Formula  Symmetry  Case  Functional  Remark  Result
Nb2Ti3C4  C2/m  -  PET-OMat-S (machine-learned potential)  -  volume 11.7 Å³ per atom
ZrMnGe2  P4/nmm  -  PBEsol  -  theoretical band gap 0.00 eV
Nb3B2  P4/mbm  -  PET-OMat-S (machine-learned potential)  -  volume 12.9 Å³ per atom
Ga3InN4  Pmm2  neutral missing N atom (next to 2 Ga and 2 In), periodic cell with 32 atoms  LDA  -  theoretical gap between filled and empty levels 0.000 eV
Lu4Se3S  Pm-3m  neutral S-on-Se antisite defect, 32-atom host supercell, chemical potentials taken from the elemental phases  r2SCAN  -  defect formation energy -0.78 eV
YLaAsSb  R3m  neutral As-on-Sb antisite defect, 28-atom host supercell, chemical potentials taken from the elemental phases  PBEsol  -  defect formation energy -0.56 eV
VTi2Zr2N5  I4mm  -  PBEsol  without LO-TO splitting  top optical phonon 651 cm⁻¹
Sn4PdPt  P4/mmm  neutral native Pd interstitial, periodic cell with 24 atoms  r2SCAN  -  largest shift of a host atom 0.057 Å
RbIn4I5  I4/m  -  LDA  -  theoretical band gap 1.33 eV
CuF3 (copper(III) fluoride)  P6322  substitutional Zn on the Cu site, substitution level 1/6  r2SCAN  -  lattice constant a 4.696 Å; lattice constant c 4.437 Å; mean distance from the doped site to its 6 nearest neighbours 1.948 Å; change in volume per atom -0.171 %
CdZn2S3(110) surface  Cmc21  film 5.8 angstroms in thickness  LDA  -  electron affinity 3.95 eV
Cu2PrGe2  I4/mmm  -  PBEsol  -  net moment 0.42 μB per atom
CoCu2Al  C2/m  (010) surface, 5.4 Å film  r2SCAN  -  net moment 0.40 μB per atom
Bi2Ba2S5(110) surface  C2/m  film 9.7 angstroms in thickness  LDA  doubtful: it includes the strain energy of another functional's geometry  surface energy 0.53 J/m²
AlZn2Y3Mg3  -  (10-10) film, ≈13-Å-thick layer with the outermost Y substituted by Dy, indices in the ordered crystal's lattice basis  PBEsol  -  net moment 0.52 μB per atom
AgPd3S4  P42/m  substitutional Se on the S site, substitution level 1/16  LDA  doubtful: it includes the strain energy of another functional's geometry  substitution energy 0.39 eV
B2CS  I-42d  -  MACE-MPA-0+D3(BJ) (machine-learned potential)  -  bulk modulus 204 GPa
CoFe4Mn  P3m1  neutral Mn-on-Fe antisite defect (next to 3 Co, 6 Fe and 3 Mn), 54-atom host supercell, chemical potentials taken from the elemental phases  r²SCAN+rVV10  -  defect formation energy -0.30 eV
Ta3GeN  Cmcm  substitutional As on the Ge site, substitution level 1/6  MACE-MPA-0 (machine-learned potential)  -  substitution energy -0.02 eV
CdLiRb2F6  Fm-3m  neutral Li-on-Cd antisite defect, periodic cell with 40 atoms  r²SCAN+SOC  doubtful: the average over energy may be far from the value at the Fermi level itself, and can even change the other way  density of states within about 0.4 eV of the Fermi level 0.903 states/eV per atom
SnMgNa2Se4(100) surface  I-4  film 17.2 angstroms in thickness  PBEsol  -  ionization potential 5.77 eV
TaS2 (tantalum disulfide)  R-3m  substitutional Pt on the Ta site, 12.5% Pt substitution  rMS-RPBEl  -  density of states within about 0.4 eV of the Fermi level 0.459 states/eV per atom
BiIn5Mg2  Pbam  -  PET-MAD-S 1.6 (machine-learned potential)  without LO-TO splitting  top optical phonon 159 cm⁻¹
Ga3AlHg2Se4Te4  C2  -  PET-OMAD-S (machine-learned potential)  -  energy of formation -0.40 eV per atom